Q: What does RPBE//rev-vdW-DF2 give for SiHF$_{3}$(ads) → SiF$_{3}$(ads) + H(ads) on Si-terminated NiSi$_{2}$(111)?
A: The barrier height from the adsorbed reactant to the transition state is 0.82 eV and the transition-state energy referenced to the vapor-phase reactant is 0.90 eV.